{"formula": "FeIr2Ta", "sg": "I-4m2", "xc": "HSE12s", "remark": "not the ground state", "theoretical band gap [eV]": 0.0}
{"formula": "ordered Mg0.2Cd0.8S0.2Se0.8", "sg": "R3m", "xc": "DFT-HSE06", "theoretical band gap [eV]": 1.8}
{"formula": "Cd2HfO4", "sg": "C2/m", "case": "+1.5% biaxial strain in the (001) plane", "xc": "DFT (LDA)", "theoretical band gap [eV]": 1.8}
{"formula": "BrCl2HK4", "sg": "P2/m", "xc": "PBEsol0", "theoretical band gap [eV]": 5.4}
{"formula": "ordered Ga0.5Al0.5As0.5Sb0.5", "sg": "R3m", "xc": "DFT-PBEsol", "theoretical band gap [eV]": 0.0}
{"formula": "ordered K0.5Rb0.5TlO", "sg": "Cm", "case": "-2.4% biaxial strain in the (010) plane, other dimensions held", "xc": "DFT-r2SCAN", "theoretical band gap [eV]": 1.6}
{"formula": "Al2N3Sc", "sg": "Imm2", "xc": "DFT-HSE06", "theoretical band gap [eV]": 3.7}
{"formula": "bcc tellurium(VI) fluoride", "sg": "Im-3m", "xc": "LDA+SOC", "theoretical band gap [eV]": 4.9}
{"formula": "O5SSeTl2", "sg": "P1", "case": "on the lattice of Cs2SeSO5", "xc": "evGW0@r2SCAN", "theoretical band gap [eV]": 5.9}
{"formula": "IrNiSi2", "sg": "Pmm2", "xc": "HSEsol", "theoretical band gap [eV]": 0.0}
{"formula": "Al2B2GaP5", "sg": "Imm2", "xc": "DFT-HSE06", "theoretical band gap [eV]": 1.2}
{"formula": "As3B4Ga2Sb3", "sg": "P3m1", "case": "+2% biaxial strain in the (0001) plane, other dimensions held", "xc": "DFT-HSE06", "theoretical band gap [eV]": 0.7}
{"formula": "K4Ca4Bi3As", "sg": "I4mm", "xc": "DFT-HSE06", "theoretical band gap [eV]": 1.5}
{"formula": "Ge2HfSi4Ta2", "sg": "C222", "xc": "DFT-HSE06", "theoretical band gap [eV]": 0.0}
{"formula": "Fe4HfPd", "sg": "F-43m", "case": "+2.25% shear strain between [110] and [001]", "xc": "PBEsol+DMFT", "theoretical band gap [eV]": 0.0}
{"formula": "CCrTa", "sg": "P3m1", "xc": "HSE12", "theoretical band gap [eV]": 0.0}
{"formula": "cinnabar-type mercury monoxide", "case": "+4.5% biaxial strain in the (11-20) plane, other dimensions held", "xc": "rVV10", "theoretical band gap [eV]": 1.1, "experiment": "unstrained HgO (montroydite, Pnma): band gap = 1.9 eV"}
{"formula": "ordered Cd0.5Hg0.5Se", "sg": "P3m1", "xc": "r2SCAN+D3(BJ)", "remark": "doubtful: the gap is so narrow that the bands may be crossed or inverted", "theoretical band gap [eV]": 0.1}
{"formula": "BaP3", "sg": "C2/m", "case": "+3% biaxial strain in the (100) plane", "xc": "r2SCAN50", "theoretical band gap [eV]": 3.2}
{"formula": "Ba2HfMnO6", "sg": "Fm-3m", "xc": "PBEsol+U", "remark": "not the ground state", "theoretical band gap [eV]": 1.4}
{"formula": "Mo2S2Se4W", "sg": "Cm", "xc": "PBEsol+SOC", "theoretical band gap [eV]": 0.9}
{"formula": "Br6K2Th", "sg": "P-31m", "xc": "DFT (LDA)", "theoretical band gap [eV]": 4.0}
{"formula": "Bi2InSbSe6", "sg": "Pm", "xc": "DFT-HSE06", "theoretical band gap [eV]": 0.8}
{"formula": "Au2InSb", "sg": "R-3m", "xc": "LAK", "theoretical band gap [eV]": 0.0}
{"formula": "Pd2SrZr", "sg": "P4/mmm", "case": "-1.5% biaxial strain in the (001) plane", "xc": "DFT-PBEsol", "theoretical band gap [eV]": 0.0}
{"formula": "monoclinic aluminum orthoniobate", "case": "+2% biaxial strain in the (001) plane, other dimensions held", "xc": "r2SCAN+D3(BJ)-ATM", "theoretical band gap [eV]": 4.0}
{"formula": "AgCaSb", "sg": "P63mc", "xc": "PBE0", "theoretical band gap [eV]": 1.2}
{"formula": "V4ReMo3", "sg": "Fmmm", "xc": "DFT-PBEsol", "theoretical band gap [eV]": 0.0}
{"formula": "Rh2O3(II)-type diindium trioxide", "xc": "LDA (VWN)", "theoretical band gap [eV]": 0.9, "experiment": "In2O3 (Ia-3): band gap = 2.7 eV"}
{"formula": "HfRuIrAl", "sg": "F-43m", "xc": "DFT-r2SCAN", "theoretical band gap [eV]": 0.2}
{"formula": "NiRuTa2", "sg": "P4/mmm", "xc": "DFT-r2SCAN", "theoretical band gap [eV]": 0.0}
{"formula": "AgAl2AuS4", "sg": "I-4", "xc": "DFT-PBEsol", "theoretical band gap [eV]": 1.2}